DFT results

Formula	Space group	System	Theory	Average electron effective mass [mₑ]	experiment
BaSn$_{2}$I$_{6}$	R$\bar{3}$m, rhombohedral	-	r²SCAN+rVV10	0.44	-
BPS4	I222	-	r²SCAN+rVV10	1.04	-
Cd$_{2}$ZnSi$_{2}$O$_{7}$	P$\bar{4}$2$_{1}$m, tetragonal	-	DFT (r2SCAN)	0.35	-
ReAlSi	P4/nmm, tetragonal	-	r²SCAN+rVV10	0.52	-
Hg$_{2}$UO$_{4}$	P2/m, monoclinic	-	r²SCAN+D4	6.00	-
AgMgScI$_{6}$	R3, rhombohedral	-	r²SCAN+rVV10	2.21	-
CsCd$_{4}$As$_{2}$I$_{3}$	P$\bar{4}$m2, tetragonal	carriers: electrons	HSE06 with spin-orbit coupling where it matters	0.17	-
Tl5TaO5	Cmc21	-	DFT (r2SCAN)	0.89	-
Sr$_{2}$ZrO$_{4}$	Pbca, orthorhombic	-	DFT (r2SCAN)	0.71	-
WO$_{3}$	I4mm, tetragonal	-	r²SCAN+D4	0.32	WO3 (P21/c): electron mass 0.9 m_e (298 K, approximate value)
GaSn$_{2}$Br$_{4}$Cl	I4/mcm, tetragonal	-	DFT (r2SCAN)	0.78	-
TlCuS	P4/nmm, tetragonal	-	r²SCAN+rVV10	0.33	-